Relaxed structures from a DFT study of the aqueous cleavage of the Si-N bond of Si(OH)3-NHSiH3 (a cluster model of silicon nitride) by H3PO4; 1 further explicit water

They can include metastable forms and fragments. Learned potentials proposed many of the starting structures.

The reactants' complex (12 H, 1 N, 8 O, 1 P and 2 Si atoms, singlet), relaxed in B3LYP-D4 in a continuum of water:
24
pbc="F F F"
O 1.991 -0.381 -0.558
Si 1.521 -0.665 0.958
O 2.626 -1.671 1.585
O 1.224 0.594 1.908
N -0.043 -1.601 0.796
Si -0.227 -2.73 -0.631
O -1.608 2.08 -1.195
P -1.77 1.657 0.337
O -3.153 2.37 0.719
O -2.019 0.18 0.468
O -0.625 2.219 1.141
O 0.867 1.503 -2.112
H 1.577 0.324 -1.123
H -0.845 -0.887 0.72
H 0.503 1.261 1.647
H -0.233 -2.108 1.674
H -0.421 -1.864 -1.806
H 1.006 -3.536 -0.715
H -1.413 -3.558 -0.341
H -0.702 1.885 -1.561
H -3.116 3.342 0.725
H 2.601 -1.916 2.523
H 1.416 2.305 -2.126
H 0.843 1.197 -3.035

The products' complex (12 H, 1 N, 8 O, 1 P and 2 Si atoms, singlet), relaxed in B3LYP-D4 in a continuum of water:
24
pbc="F F F"
O 1.632 0.617 0.234
Si 1.182 -0.919 0.621
O 1.518 -1.344 2.14
O 1.944 -2.028 -0.299
N -0.038 1.74 -1.803
Si 0.325 0.737 -3.283
O -2.174 0.683 -0.525
P -1.841 -0.255 0.596
O -1.847 0.27 1.998
O -0.421 -0.935 0.281
O -2.85 -1.494 0.443
O -0.176 -0.444 3.959
H 2.555 0.887 0.353
H 0.942 -0.997 2.884
H 1.944 -1.92 -1.262
H 0.699 1.621 -1.079
H 0.514 -0.636 -2.779
H -0.851 0.867 -4.162
H 1.552 1.295 -3.88
H -2.816 -2.124 1.183
H -0.852 -0.14 3.296
H -0.935 1.413 -1.33
H -0.13 2.746 -1.998
H 0.123 0.36 4.411

An intermediate (12 H, 1 N, 8 O, 1 P and 2 Si atoms, singlet), relaxed in B3LYP-D4 in a continuum of water:
24
pbc="F F F"
O 0.35 0.27 2.423
Si 0.185 -0.323 0.875
O -0.806 -1.622 0.593
O 1.209 0.201 -0.317
N 1.595 -1.629 1.35
Si 2.429 -2.447 -0.028
O -2.242 1.897 -1.499
P -2.431 0.989 -0.224
O -3.443 1.81 0.687
O -3.034 -0.343 -0.496
O -1.07 0.928 0.49
O 0.272 2.008 -2.259
H -0.254 0.997 2.634
H 1.177 -2.321 1.983
H 0.867 0.866 -0.95
H 2.292 -1.14 1.925
H 1.458 -2.684 -1.11
H 3.55 -1.587 -0.449
H 2.943 -3.738 0.485
H -1.296 1.956 -1.839
H -3.176 2.725 0.884
H -1.686 -1.404 0.218
H 0.656 2.899 -2.216
H 0.457 1.692 -3.159
